Calculated properties

According to r²SCAN, the WNbB(100) surface (space group Cmcm) (4.9 Å thick) has a density of electronic states g(E) within roughly 0.2 eV on either side of the Fermi level of 0.761 states/eV per atom.

At the r²SCAN level, the Ni₆Fe₅Mn(100) surface (space group C2/m) (12.2 Å thick) (remark: doubtful: this method may have relaxed the cell to another structure than the given one) shows a density of electronic states g(E) within roughly 0.2 eV on either side of the Fermi level of 0.563 states/eV per atom, a spin polarization near EF of -41.35 % and a maximum local spin moment of 3.583 μ_B.

According to LDA, the (110) surface of HfTiMoCo (space group F-43m) (8.8 Å film) has a density of electronic states g(E) within roughly 0.2 eV on either side of the Fermi level of 1.202 states/eV per atom.

At the optB88-vdW level, the (101) surface of Zr3Pd2Al (space group P4/mmm) (11.7 Å film) shows a density of electronic states g(E) within roughly 0.2 eV on either side of the Fermi level of 0.819 states/eV per atom.

At the r²SCAN level, the Ru₂Y₄Mg₃(110) surface (space group P2/m) (3.4 Å thick) shows a density of electronic states g(E) within roughly 0.2 eV on either side of the Fermi level of 0.825 states/eV per atom.

At the r²SCAN level, In₃B₂PAs₄ (space group Imm2) shows a density of electronic states g(E) within roughly 0.2 eV on either side of the Fermi level of 0.029 states/eV per atom.

At the HSE level, the (100) surface of BaRhPdSb2 (space group P4/nmm) (9.4 Å film) shows a density of electronic states g(E) within roughly 0.2 eV on either side of the Fermi level of 0.559 states/eV per atom.

At the LDA level, CoMnS3 (space group P21/m) shows a density of electronic states g(E) within roughly 0.2 eV on either side of the Fermi level of 0.461 states/eV per atom, a spin polarization near EF of -22.32 % and a maximum local spin moment of 2.520 μ_B.

At the HSE level, the (010) surface of Sc5ZrRh6 (space group Cmmm) (13.5 Å film) shows a density of electronic states g(E) within roughly 0.2 eV on either side of the Fermi level of 0.523 states/eV per atom.

At the r²SCAN level, ordered ZrIn₀.₅Al₀.₅ (space group Pmmm) shows a density of electronic states g(E) within roughly 0.2 eV on either side of the Fermi level of 0.658 states/eV per atom and an average electron speed at the Fermi level of 4.387 10⁵ m/s.

According to r²SCAN, the (101) surface of YMn2Ga4 (space group I4/mmm) (12.1 Å film) has a density of electronic states g(E) within roughly 0.2 eV on either side of the Fermi level of 0.501 states/eV per atom, a spin polarization near EF of -31.91 % and a maximum local spin moment of 4.221 μ_B.

According to LDA, a (110) thin film of IrW (thickness ≈ 8 Å, indexed as {100} in the underlying cubic cell) has a density of electronic states g(E) within roughly 0.2 eV on either side of the Fermi level of 0.935 states/eV per atom.

According to HSEsol, the (101) surface of Ti3PdNi2 (space group P4/mmm) (10.8 Å film) has a density of electronic states g(E) within roughly 0.2 eV on either side of the Fermi level of 0.589 states/eV per atom.

According to GGA-PBEsol, a (101) thin film of MoSi₂ (thickness ≈ 12 Å, Ge substituted for the outermost Si) has a density of electronic states g(E) within roughly 0.2 eV on either side of the Fermi level of 0.490 states/eV per atom.

According to LDA, the FeMnBaP₂(100) surface (space group I-4m2) (7.6 Å thick) has a density of electronic states g(E) within roughly 0.2 eV on either side of the Fermi level of 0.816 states/eV per atom, a spin polarization near EF of -41.35 % and a maximum local spin moment of 3.079 μ_B.

According to HSE, the ZnRh₂Mg₂(101) surface (space group P4/mbm) (13.2 Å thick) (remark: doubtful) has a density of electronic states g(E) within roughly 0.2 eV on either side of the Fermi level of 0.257 states/eV per atom.